Q: What does r2SCAN-D4//ωB97X-D3(BJ) give for the gas-phase ion-pair formation e⁻ + Mo(MeCp)(CO)(NO) → Mo(MeCp)(NO)⁻ + CO⁺ + e⁻ (remark: not checked against measurements; the double hybrid and the other functionals disagree)?
A: The thermochemical threshold Eth(0 K) is 14.91 eV.

Task: estimate the LDA result for Al,F-codoped t-HfO₂ (P42/nmc) with 12.5% Al on the cation sublattice and 6.25% F on the anion sublattice (stress-free, one quasi-random Hf28Al4O60F4 cell) (remark: the same calculation in r2SCAN+rVV10 missed its lab check; the tetragonal cell is distorted, and is tetragonal only on average; the cell is held, and may deform if free; functionals disagree widely).
Answer: mean static dielectric constant at fixed strain 30.6, smallest principal value of εr^S (static) 18.6, middle eigenvalue of the static dielectric tensor at fixed strain 35.9 and greatest principal value of the static relative permittivity tensor at zero strain change 37.4

Q: What does r2SCAN-D4//ωB97X-D3(BJ) give for gaseous MoMe5⁻ (triplet, anion of: pentamethylmolybdenum) (remark: the singlet is spin-contaminated, so the true gap is probably about twice this)?
A: The singlet–triplet splitting ΔEST (singlet minus triplet, no ZPE) is 0.46 eV.

Task: estimate the CCSD(T)//ωB97X-D3(BJ) result for dissociative electron capture by gaseous CHBrI₂ to give CHI₂ + Br⁻ (remark: not checked against measurements).
Answer: thermochemical threshold Eth(0 K) -0.81 eV

Q: What does ωB97M-V//ωB97X-D3(BJ) give for the gas-phase dissociation SiH(NEt2)⁻ → SiH⁻ + NEt2 (remark: not checked against measurements; more diffuse functions might bind the anion more)?
A: The E_diss at 0 K is 2.92 eV.

Q: What does RPBE give for fcc-Ir(111)/O/fcc-Ir(111) with an interfacial O areal density of 6.9 nm⁻² (listed from the bottom up, close-packed rows parallel, the two leads aligned) (remark: the same calculation in r2SCAN missed its lab check; an idealized interface)?
A: The W_sep,min is 1.78 J/m².

Q: What does ωB97M-V/C-PCM//B3LYP-D4 give for the aqueous oxidation of the Si-H bond of SiH(SiH3)2-H (a cluster model of silicon) by H2O2 with H3O⁺ (3 further explicit waters, etchant at 1 mol/L, its parts already together, one-step oxidation) (remark: this method missed its lab check; the change with temperature is unreliable; probably too high, as this functional overestimates saddles with a long O-O bond)?
A: The log10(k_Eyring/s⁻¹) per bond at 80 °C with 1 mol/L pre-associated etchant is -9.2.

Task: estimate the LAK on r2SCAN geometries result for an In atom (neighbours O at 2.09, 2.23, 2.24, 2.34 and 2.58 Å; H at 1.83 Å; nearest metal In at 3.19 Å; 1.83 Å from the defect) at an O vacancy holding one H (charge -1; as H on metal; the missing O was bonded to 3 In; nearest metals In at 1.4 Å, In at 1.9 Å, In at 2.3 Å, In at 3.1 Å and In at 3.8 Å) in amorphous In2O3 (remark: such values missed their lab check, which had only other elements; a learned potential made the glass; metals trap two of the electrons, and in HSE06 such forms are almost never as stable as charge +1; the sign means little, as η is near 1).
Answer: ¹¹⁵In NMR quadrupolar coupling parameter C_Q 319 MHz and quadrupolar asymmetry parameter ηQ 0.90